DFT results

r2SCAN+rVV10 gives tetrakis(ethylmethylamido)hafnium adsorbed on amorphous SiO2 surface with an OH density of 4.1 nm⁻² (1.45 nm² surface unit cell) (remark: one patch of a glass that a learned potential made; the slab has a lower form) a d(N_ads–H_surf), shortest of 1.65 angstrom, an adsorption-induced elongation of the molecule's longest-stretched Hf-N bond of 3 % and a net charge of the adsorbed molecule by Bader charge analysis of 0.18 e.
DLPNO-CCSD(T)/CBS//B3LYP-D4 plus ωB97M-V/SMD solvation predicts that aqueous Si-C bond breaking by two HF etchant molecules in the SiF3-CH3 cluster model of low-k carbon-doped oxide (3 more waters included explicitly, 1 mol dm⁻³ etchant with its components already associated, proceeds associatively) (remark: this method missed its lab check) has a Gibbs free energy of association of the separated reactants into the reactant complex at 25 °C of 31.8 kJ/mol, a ΔG_TS1 referenced to the separate reactants (Si–F bond making and H transfer, T = 25 °C) of 55.0 kJ/mol, a Gibbs energy of the addition intermediate at 25 °C measured from the isolated reactants of 44.3 kJ/mol, a Gibbs energy of the second transition state relative to the separated reactants (Si-F forms, Si-C breaks and H transfer, 25 °C) of 151.9 kJ/mol and a G(product complex) − G(separated reactants) at 25 °C of -88.8 kJ/mol.
r2SCAN meta-GGA gives an As dangling bond (backed by one As, one Ga and one In) near the interface of Al2O3 on As-terminated In0.5Ga0.5As(001) (1.3 Å into the In0.5Ga0.5As from interface 1, the upper As-terminated (001) face of In0.5Ga0.5As against Al2O3, total charge 0, reaction: As-H → bare As + H in a nearby bond) (remark: one path at one site in one model; the bonds that change differ from those named; a higher saddle may be missing; not checked against measurements) a ΔE‡ (forward) of 1.09 eV and an energy of the transition state relative to the final state of 0.67 eV.
r2SCAN+rVV10 predicts that HfO2:Lu (6.25 cat%) in the monoclinic P21/c phase with compensating V_O on 1.56% of sites (epitaxial constraint: polar phase (001), biaxial strain 0%, orientation of lowest energy for this phase, 1 SQS, Hf30Lu2O63) has a Z*(Lu), mean of 3.79 e, a Z*(Hf), mean of 5.11 e and a Z*(O), mean of -2.55 e.
vdW-DF2 predicts that phenol adsorbed on bare Mo(110) (coverage 0.89 per nm², intact) has a length of the shortest adsorbate-to-surface C-Mo bond of 2.36 angstrom.
RPBE//rev-vdW-DF2 gives a (110) slab of NbAl3 (No. 139) (outer planes as cut: Al2/AlNb/Al2/AlNb at depths of 0.0/1.4/2.7/4.1 Å, axes: 3.8 × 3.8 × 8.6 Å) (remark: not checked against measurements) a work function Φ of 3.84 eV.
r2SCAN meta-GGA predicts that cobalt at the aluminum position in AlAs (overall spin moment 2 μB when the defect charge is 0, 3 μB when it is -1) (remark: such values missed their lab check) has a ΔE_rel at q = 0, initial geometry q = -1 of 0.08 eV, a Huang–Rhys factor in charge state 0, starting from the geometry of charge state -1 of 4.1, an effective vibrational quantum ħΩ at charge 0 along the generalized coordinate Q between charge states 0 and -1 of 15 meV, a ΔE_rel at q = -1, initial geometry q = 0 of 0.11 eV, a Huang–Rhys factor in charge state -1, starting from the geometry of charge state 0 of 5.2 and an effective vibrational quantum ħΩ at charge -1 along the generalized coordinate Q between charge states 0 and -1 of 17 meV.
r2SCAN meta-GGA gives a vacancy of C next to interstitial H in 4H-SiC (P63mc) (4H polytype, charge +3, C1 but nearly Cs symmetry, local vibrational mode: the only one) (remark: may lie within the host's longitudinal optical band) a mode frequency (harmonic) of 990 cm-1.
r2SCAN ΔSCF on r2SCAN+rVV10 geometries gives a Si atom (in C2H6ClSi; bonded to 2 C and Cl, and to N of the surface) of the adsorbed product of the step N-H* + SiMe3Cl → N-SiMe2Cl* + CH4 on β-Si3N4(0001) slab terminated by 6.0 NH2 and 6.0 NH per square nanometer of surface (adsorbed at a surface density of 0.67 × 10¹⁴ per cm²) (remark: not checked against measurements; the product may have lower forms) a Si 2p3/2 binding energy shift relative to Si bonded to 3 C and one Cl in gas-phase SiMe3Cl of -1.43 eV, an initial-state part of the Si 2p3/2 shift (relative to Si bonded to 3 C and Cl in gaseous SiMe3Cl) of -0.41 eV and a final-state (screening) part of the Si 2p3/2 shift (relative to Si bonded to 3 C and Cl in gaseous SiMe3Cl) of -1.02 eV.
r2SCAN meta-GGA predicts that the recoil ejection of H from the surface of (0001) surface of ruthenium, initially bare, with 4.0 hydrogen atoms added per square nanometer (0.76 nm² slab at 0 K, outermost H launched along the outward normal, 3 bonds to substrate Ru) (remark: this method missed its lab check on differences between elements' cohesive energies) has an energy to remove a neutral H atom to infinity without relaxation of 3.02 eV.
PBEsol ΔSCF on r2SCAN+rVV10 geometries gives a Mo atom (in ClMoO2; bonded to 2 O and Cl, and to Ge of the surface) of reacted MoO2Cl2 (split into ClMoO2 (on Ge and Si) and Cl (on Si)) on bare Si0.5Ge0.5(100), with buckled dimers (p(2×2)) (coverage 0.82 per nm²) (remark: not checked against measurements; one random arrangement of the alloy; other products may be lower; less sure, as electrons probably drifted into a level that the hole pulls down; less sure for a transition metal in a compound) a Mo 3d5/2 binding energy minus that of Mo coordinated by 2 O and 2 Cl in gas-phase MoO2Cl2 of -4.40 eV.
transition-state theory on rev-vdW-DF2//r2SCAN+rVV10 gives the reaction AlHMe2 → AlMe2* + H* (AlHMe2 = hydridodimethylaluminium) on bare TiN(100) (1.16 nm² cell, gas at 10 Pa) (remark: this method missed its lab check on sticking probabilities; a structure isn't fully relaxed; the product can fall back, so it assumes a further step that takes 1 s; with estimated vibrations) a log10(r_net / s⁻¹) per site at 150 °C, competing reactions neglected of -17.2, a log10(r_net / s⁻¹) per site at 250 °C, competing reactions neglected of -14.1, a log10(r_net / s⁻¹) per site at 350 °C, competing reactions neglected of -11.9 and a log10(r_net / s⁻¹) per site at 450 °C, competing reactions neglected of -10.7.